DFT results

Calculations on the Mg_Co⁰ defect in MgZrCo (space group Cmcm) (periodic cell with 36 atoms) with PBEsol yield a mean outward shift of the defect site's first shell of neighbours of 0.126 Å and a largest shift of a host atom of 0.224 Å.